1. WIn2O6 (space group P4_2/mnm, tetragonal), -2% (001) biaxial strain: DFT-PBE lattice parameter a 4.779 Å, lattice constant c 9.790 Å, theoretical density 7.566 g/cm³, mean nearest-neighbor separation 1.971 Å, d_min(W–first shell) 1.923 Å, maximum first-shell W–neighbour separation r_max 1.935 Å
2. Mo2NbS3Se3 (space group P3m1, trigonal), +0.75% (0001) biaxial strain: GFN1-xTB (tight binding) (remark: doubtful: it relaxed to a cell whose proportions differ from the given one's by over 8%) average volume per atom 18.2 A^3/atom
3. ordered ZnS0.75Se0.25 (space group Imm2, orthorhombic): PET-MAD-S 1.6 (machine-learned potential) (remark: doubtful: it includes the strain energy of another functional's geometry) ΔHf -0.60 eV/atom
4. CoMnMoSc (space group P4mm, tetragonal): PET-OMat-S (machine-learned potential) Hill shear modulus 65.90 GPa, isotropic Young's modulus in the Voigt–Reuss–Hill (VRH) scheme 170.6 GPa, elastic modulus C11 281.2 GPa, elastic modulus C12 81.80 GPa, elastic modulus C13 85.81 GPa, elastic modulus C33 193.6 GPa
5. Ti2SrBaO6 (space group Cm, monoclinic), +0.8% (010) biaxial strain: MACE-MPA-0 (machine-learned potential) total energy per atom referenced to zero strain 1.258 meV atom⁻¹, mean biaxial stress (tension positive) 1.915 GPa
6. hexagonal BN, -1% (0001) biaxial strain: DFT-r2SCAN (remark: doubtful) hole conductivity effective mass (directional harmonic mean) 1.221 mₑ
7. ordered HgS0.5Se0.5 (space group P4/mmm, tetragonal): MACE-MPA-0 (machine-learned potential) (remark: doubtful: it includes the strain energy of another functional's geometry) total-energy difference E − E_Amm2 -62.74 meV atom⁻¹
8. fcc Sn: DFT-PBEsol theoretical density 7.434 g/cm³, mean nearest-neighbor separation 3.347 Å, lattice parameter a 4.734 Å, mean Sn-site bond distance (CN = 12) 3.347 Å [observed: Sn (β (white), I41/amd): density 7.31 g/cm³ (293 K)]
9. α-CaF2, P = 2.5 GPa: DFT-PBEsol CBM effective mass 0.55 mₑ
10. Co2CuAuAs2 (space group P-4m2, tetragonal): PET-OMat-S (machine-learned potential) lowest zone-center optical phonon frequency (negative if imaginary) -60.04 cm⁻¹
11. WVN2 (space group Imm2, orthorhombic), under uniaxial strain of -3% in the [100] direction, other dimensions fixed: DFT-PBEsol computed band-gap energy 0.00 eV
12. L11 CuNi, (0001) biaxial strain, ε∥ = +2%, ε⊥ = 0: PET-OMat-S (machine-learned potential) total energy per atom referenced to zero strain 11.04 meV atom⁻¹, mean biaxial stress (tension positive) 7.525 GPa
13. Ta2O4Se (space group C2/m, monoclinic), P = 6 GPa: DFT-PBE near-Fermi-level density of states (DOS, window half-width ≈ 0.2 eV) 0.220 states/eV per atom
14. ZnMnCdTe3 (space group Imm2, orthorhombic): DFT-PBEsol average volume per atom 30.7 A^3/atom
15. ordered SnS0.75Se0.25, free-standing 2D crystal, +1.5% in-plane biaxial strain: HSE06@PBE (remark: doubtful) electron affinity 3.16 eV
16. CuNaO (space group I4/mmm, tetragonal): DFT (LDA) hole conductivity effective mass (directional harmonic mean) 3.044 mₑ